Computed values

[r2SCAN] KLiBe2As2 (P-3m1, trigonal): r²SCAN energy gap without spin-orbit interaction = 1.61 eV
[r²SCAN+rVV10] Cd8Te7Se (F-43m): CBM effective mass = 0.11 m0